## tetragonal Eu$_2$Zn$_7$Al in P-4m2, no. 115
HSE results
E$_{form}$: -0.23 eV atom⁻¹

## hexagonal Ru$_2$Te in P6$_3$/mmc, no. 194
HSE results
E$_{form}$: 0.34 eV atom⁻¹

## orthorhombic RuCo$_3$Ni$_2$ in Amm2, no. 38
HSE results
remark: doubtful: it includes the strain energy of another functional's geometry
E$_{form}$: 0.08 eV atom⁻¹

## orthorhombic Mg$_4$Sn$_3$ in Immm, no. 71
optB88-vdW results
remark: doubtful: it includes the strain energy of another functional's geometry
E$_{form}$: -0.12 eV atom⁻¹